Ruddlesden-Popper barium orthostannate (space group I4/mmm, No. 139), bands: hse06, direction: fastest, kelvin: 213, field: 300, length: 50 by ensemble Monte Carlo (on r2SCAN's valleys corrected by HSE06) → electron mobility along the field by Monte Carlo at 213 K 180 cm²/(V s)